DFT results

According to DFT-PBEsol, CsK3SeS5 (Cm) has a direction-averaged hole mass m_h (harmonic mean) of 2.189 m0 and a CsK3Se6–CsK3S6 mixing energy (Cm endmembers as reference) of -1.332 meV/atom.
At the PBE0@PBE level, the (010) surface of TaNbO5 (Cm) (3.9 Å film) shows a theoretical lowest direct bandgap of 5.449 eV.
According to DFT-PBE, the (11-20) surface of δ-WN (P-6m2) (10.0 Å film) has a surface energy σ of 1.68 J m-2.
According to DFT (r2SCAN), a 2D slab of gallium(II) sulfide (GaS) (R3m) (4L) has an E_vac − E_CBM of 3.93 eV.
At the DFT-PBE level, a neutral Mo vacancy in MoSi3C4 (P3m1) (supercell size: 32 atoms) (remark: doubtful: the average over energy may be far from the value at the Fermi level itself, and can even change the other way) shows a density of electronic states g(E) within roughly 0.4 eV on either side of the Fermi level of 0.204 states/eV per atom.
According to SCAN, Ag substituting for In in InAu2Bi (P-6m2) (25% Ag) has a density of electronic states g(E) within roughly 0.4 eV on either side of the Fermi level of 0.344 states/eV per atom.
According to DFT (r2SCAN), NiAg2Cu2Al5 (010) (Cm) (film 4.1 angstroms in thickness) (remark: doubtful: it includes the strain energy of another functional's geometry) has a surface energy σ of 1.29 J m-2.
According to DFT-PBEsol, Ti substituting for Ta in TaIrCo2 (P4/mmm) (25% Ti) has a density of electronic states g(E) within roughly 0.4 eV on either side of the Fermi level of 0.887 states/eV per atom.
According to DFT (LDA), the (010) surface of NaBiS2 (Fdd2) (8.8 Å film) (remark: doubtful) has a surface energy σ of 0.46 J m-2.
At the DFT-PBE level, Li2TaNbO6 (11-20) (R-3) (film 5.2 angstroms in thickness) shows an ionization potential of 6.96 eV.
At the AM05 level, WAlBi (I4mm) shows a theoretical band-gap energy of 0.00 eV.
According to DFT (r2SCAN), pyrite iridium dioxide (110) (film 5.2 angstroms in thickness) (remark: doubtful: the cells may differ in a second way, such as a distortion that only some of them made, so their differences needn't come from the stated change) has an E_vac − E_F of 5.58 eV.
At the HSE06@PBE level, YGaN2 (P3m1) shows a theoretical band-gap energy of 2.01 eV.
According to DFT-PBE, D022 VNi3 (100) (film 3.5 angstroms in thickness) has an E_vac − E_F of 4.82 eV.
At the DFT (r2SCAN) level, Sc3InN4 (I4/mmm) shows an a-axis length of 4.547 Å, a unit-cell parameter c of 9.123 Å, a crystallographic density D_x of 5.382 g/cm3, an avg. NN distance r_NN of 2.248 Å and a shortest interatomic distance d_min of 2.203 Å.
At the DFT-PBE level, a 2D slab of RuFeCl6 (R3) (1-layer) (remark: doubtful) shows a net spin moment of 0.75 μ_B/atom.
According to DFT-PBE, In3W (Fm-3m) has a density of electronic states g(E) within roughly 0.4 eV on either side of the Fermi level of 1.112 states/eV per atom and a maximum phonon frequency at Γ (simulation cell) of 118.2 cm⁻¹.
At the DFT-PBE level, FeB-type titanium monosilicide (100) (film 12.9 angstroms in thickness) (remark: doubtful: it includes the strain energy of another functional's geometry) shows a surface energy σ of 2.38 J m-2.
According to revPBE+D3(BJ), a 2D slab of InGaSe2 (R3m) (1-layer) has a cleavage energy of 0.49 J m-2.
According to PW91, hcp aluminum (10-10) (P6_3/mmc) (film 9.8 angstroms in thickness) has a density of electronic states g(E) within roughly 0.4 eV on either side of the Fermi level of 0.465 states/eV per atom.
According to WC, Ge2Sc2SeTe4 (010) (Cm) (film 11.5 angstroms in thickness) has an E_vac − E_CBM of 3.81 eV.
According to DFT-PBE, As substituting for S (site 1 of 4) in Cd2Be3S4Te (Cm) (1 in 12) has a density of electronic states g(E) within roughly 0.4 eV on either side of the Fermi level of 0.098 states/eV per atom.
At the MACE-MPA-0 (machine-learned potential) level, a neutral Al vacancy (site 6 of 8) in Ti3MoAl8 (Imm2) (24-site supercell, all Δμ = 0 relative to the elemental phases) shows a formation enthalpy of 1.73 eV.
At the DFT-PBEsol level, ThCo2As2 (P4/nmm) shows a mean atomic volume of 15.8 Å^3/atom.